barium dodecahydro-closo-dodecaborate (space group P31c, No. 159), n-type conduction | r²SCAN + SOC | Seebeck coefficient (1e+18 cm⁻³ doping, 600 K): -683 μV K⁻¹ | Seebeck coefficient (1e+19 cm⁻³ doping, 600 K): -486 μV K⁻¹ | Seebeck coefficient (1e+20 cm⁻³ doping, 600 K): -301 μV K⁻¹ | Seebeck coefficient (1e+21 cm⁻³ doping, 600 K): -162 μV K⁻¹
CoNa4O4 (space group P-1, No. 2) | r²SCAN+U | ΔE_hull: 0.0 meV/atom | calculated density: 2.94 g cm⁻³ [experiment: density = 2.87 g/cm³ (triclinic, directly measured, not X-ray density)]